{"formula": "low-density non-crystalline InGaZnO4 (mass density 5.24 g/cm³)", "case": "In atom (neighbours O at 2.00, 2.18, 2.21 and 2.22 Å; nearest metal In at 3.03 Å; 2.19 Å from the defect) with the most spin in its sphere at an O vacancy (charge +1; the missing O was bonded to 2 In and 2 Zn; nearest metals In at 2.2 Å, Zn at 2.4 Å, In at 2.5 Å, Zn at 2.6 Å and Ga at 3.7 Å)", "xc": "r2SCAN", "remark": "not checked against measurements; a learned potential made the glass; this method's Ga and In couplings were 30 to 70% too small in two measured radicals; the isotropic part lacks core polarization; this form is never the stable one in HSE06", "¹¹⁵In Fermi contact hyperfine coupling [MHz]": 2370, "smallest-magnitude eigenvalue of the In-115 hyperfine matrix [MHz]": 2310, "intermediate-magnitude principal value of the ¹¹⁵In hyperfine tensor [MHz]": 2315, "¹¹⁵In hyperfine coupling tensor principal component (largest in magnitude) [MHz]": 2485}